Simulation summary

formula & system & theory & remark & minimum H-bond length, surface O-H···O (H···acceptor distance) [angstrom] & largest adsorption-induced change in C-C bond length [angstrom] & largest Δd(C-O) on adsorption [angstrom] \\
\hline
benzaldehyde adsorbed on amorphous SiO2 with 4.1 OH per nm² & molecular adsorption, coverage 0.69 nm⁻² & r2SCAN+rVV10 & one small patch, and a learned potential made the glass; the surface is metastable, as it has a lower form; at best metastable, as a reacted form is lower in r2SCAN+rVV10 & 1.70 & -0.028 & 0.025 \\